Simulation summary

1. C1 Ta12 Te48 (#75), no spin: r2SCAN+rVV10 D$_{calc}$ 7.67 g/cm^3, cohesive energy (E$_{coh}$) 3.97 eV atom⁻¹, D(E$_{F}$) 0.13 per eV per atom
2. Ag2 Ge1 O3 (#19): r²SCAN D$_{calc}$ 6.50 g/cm^3, energy relative to competing phases 15 meV per atom, cohesive energy (E$_{coh}$) 4.00 eV atom⁻¹
3. Mg16 P16 Pd1 Sr7 (#8): r2SCANh D$_{calc}$ 2.90 g/cm^3, energy relative to competing phases 73 meV per atom
4. Li1 Mn1 O6 Si2 (#2): r2SCAN+U D$_{calc}$ 3.37 g/cm^3, energy relative to competing phases 20 meV per atom
5. GaV2O4 (I41/amd): r²SCAN D$_{calc}$ 5.36 g/cm^3, energy relative to competing phases -24 meV per atom, cohesive energy (E$_{coh}$) 5.79 eV atom⁻¹, D(E$_{F}$) 0.17 per eV per atom
6. Ni2 Sn1 Ti2 (#136): r²SCAN D$_{calc}$ 7.51 g/cm^3, energy relative to competing phases 13 meV per atom, cohesive energy (E$_{coh}$) 4.88 eV atom⁻¹, D(E$_{F}$) 0.46 per eV per atom
7. LaPd2In2 (P21/m): r²SCAN D$_{calc}$ 8.93 g/cm^3, energy relative to competing phases 40 meV per atom, cohesive energy (E$_{coh}$) 4.14 eV atom⁻¹, D(E$_{F}$) 0.51 per eV per atom
8. sulvanite Cu3NbTe4 (P-43m): r²SCAN D$_{calc}$ 6.21 g/cm^3, energy relative to competing phases -102 meV per atom, cohesive energy (E$_{coh}$) 3.76 eV atom⁻¹
9. Al1 Hf1 Mn8 Zr2 (#156): r²SCAN D$_{calc}$ 7.32 g/cm^3, energy relative to competing phases 45 meV per atom, cohesive energy (E$_{coh}$) 4.09 eV atom⁻¹, D(E$_{F}$) 0.65 per eV per atom
10. Hf2ZrAlN (Cmcm): r²SCAN D$_{calc}$ 9.62 g/cm^3, energy relative to competing phases 1 meV per atom, cohesive energy (E$_{coh}$) 6.42 eV atom⁻¹, D(E$_{F}$) 0.47 per eV per atom
11. CoSnF6 (R-3): r2SCAN+rVV10 D$_{calc}$ 4.76 g/cm^3, energy relative to competing phases -65 meV per atom, cohesive energy (E$_{coh}$) 4.31 eV atom⁻¹
12. Au3 Sn5 Sr2 (#36): r2SCAN+rVV10 D$_{calc}$ 9.06 g/cm^3, energy relative to competing phases 52 meV per atom, cohesive energy (E$_{coh}$) 3.76 eV atom⁻¹, D(E$_{F}$) 0.39 per eV per atom
13. CdSnP$_{2}$ chalcopyrite: r2SCAN+rVV10 D$_{calc}$ 4.82 g/cm^3, energy relative to competing phases -31 meV per atom, cohesive energy (E$_{coh}$) 3.14 eV atom⁻¹ [measured: density 4.853 g/cm³ (chalcopyrite, X-ray)]
14. C40 NbSi$_{2}$: r²SCAN D$_{calc}$ 5.67 g/cm^3, energy relative to competing phases -125 meV per atom, cohesive energy (E$_{coh}$) 5.78 eV atom⁻¹, D(E$_{F}$) 0.34 per eV per atom [measured: density 5.659 g/cm³ (X-ray)]
15. TiPd7Pb2 (I4/mmm): r²SCAN D$_{calc}$ 11.66 g/cm^3, energy relative to competing phases 37 meV per atom, cohesive energy (E$_{coh}$) 4.31 eV atom⁻¹, D(E$_{F}$) 0.48 per eV per atom
16. Hf14 Mn1 O32 Zr1 (#1): r²SCAN D$_{calc}$ 9.54 g/cm^3, energy relative to competing phases 24 meV per atom, cohesive energy (E$_{coh}$) 7.60 eV atom⁻¹